DFT results

| Formula | Case | Functional | Remark | Integrated spin density in charge state +5 [μB] | d(Ag–O), shortest bond of the Ag atom, q = +5 [Å] | q_IAO(Ag), charge state +5 [e] |
|---|---|---|---|---|---|---|
| interstitial silver near the interface between amorphous HfO2 and the underlying amorphous InGaZn4O7 | d = 3.7 Å into a-InGaZn4O7 (interface 2), coordination 4 O for charge +5 and 3 O + 3 Zn for charge +1 | DFT-HSE06 | one site in one model; the defect moves or rebonds away from this site; its depth differs with its charge | 0.00 | 1.940 | 1.31 |